First-principles data

Within r2SCAN ΔSCF on r2SCAN+rVV10 geometries, an O atom (bonded to H and C, and to Ir of the surface; donating an H bond to O) of intact adsorbed acetylacetone (enol) on bare Ir(111) slab (coverage 0.98 per nm²) (remark: not checked against measurements) is found to have a core-level O 1s binding-energy shift (relative to O bonded to H and C in gaseous Hacac, after adding the adsorbate-free surface's work function) of -1.06 eV, an initial-state part of the O 1s shift (relative to O bonded to H and C in gaseous Hacac, after adding the adsorbate-free surface's work function) of 1.85 eV and a final-state (screening) part of the O 1s shift (relative to O bonded to H and C in gaseous Hacac, after adding the adsorbate-free surface's work function) of -2.91 eV.
Mg on In's site next to a vacancy of O in bixbyite In2O3 (space group Ia-3) (charge +1, on the In site with 6 O at 2.13 to 2.23 Å, atom: O with 1 Mg at 2.10 Å and 3 In at 2.11 to 2.27 Å, 2.1 Å from the defect) was studied in HSE06 ΔSCF on r2SCAN geometries (remark: such values missed their lab check), where its EB(O 1s) − EB(O 1s, perfect crystal) equals 0.38 eV.
The O atom (of those within 4 Å) whose 1s level changes most at an O vacancy holding two H (charge 0) in amorphous In-Zn-O with In:Zn = 1:3 was studied in HSE06 ΔSCF on r2SCAN geometries (remark: not checked against measurements; a learned potential made the glass; some sites include a lasting rearrangement of the glass), where its O 1s core-level shift (CLS) averaged over 4 sites and referenced to the mean O binding energy in the defect-free film equals -0.17 eV, its lowest O 1s core-level shift among 4 sites, relative to the mean O 1s binding energy of the defect-free film equals -0.42 eV, its ΔBE(O 1s) relative to the O mean in the defect-free film (max of 4 sites) equals 0.07 eV and its site-to-site variation (1σ) in the O 1s core-level shift across 4 sites equals 0.26 eV.
Within LAK ΔSCF on r2SCAN geometries, an O atom (of a hydroxyl; neighbours Zn at 1.97 Å (which has 4 O), Zn at 2.02 Å (4 O), In at 2.24 Å (6 O); H at 1.006 Å; 1.01 Å from the defect) at interstitial H (charge +1; as a hydroxyl; nearest metals Zn at 2.2 Å, Ga at 2.4 Å, Zn at 2.4 Å, In at 2.6 Å and In at 2.8 Å) in a-InGaZnO (In:Ga:Zn = 2:1:1) (remark: a learned potential made the glass; without the cell's charged background, about 0.2 eV higher per unit of positive charge) is found to have an O 1s core-level binding energy shift relative to the O average in the defect-free film of 1.72 eV.